Calculated properties

We ran r2SCAN on Au3GeBi (space group Imma) and found that its ΔEf is 0.07 eV atom⁻¹. When triclinic ZrFe₃Co₃Ga₆ (space group P-1, triclinic) is calculated with r2SCAN, the ΔEf is -0.28 eV atom⁻¹. When tetragonal Cu₅SnGe (space group P4/mmm, tetragonal) is calculated with r2SCAN, the ΔEf is 0.08 eV atom⁻¹. When tetragonal ZrMo₄ (space group I4/m, tetragonal) is calculated with r2SCAN, the ΔEf is -0.01 eV atom⁻¹. When monoclinic Tl₂MnZr₂S₆ (space group C2/m, monoclinic) is calculated with r2SCAN+rVV10, the ΔEf is -1.33 eV atom⁻¹. When Ba3Zn4Ga2 (space group C2/m) is calculated with r2SCAN, the ΔEf is -0.31 eV atom⁻¹. When tetragonal La₂RuRh₃As₄ (space group P-4m2, tetragonal) is calculated with r2SCAN, the ΔEf is -1.02 eV atom⁻¹. When tetragonal Co₂RhPd (space group P4/mmm, tetragonal) is calculated with r2SCAN, the ΔEf is 0.02 eV atom⁻¹.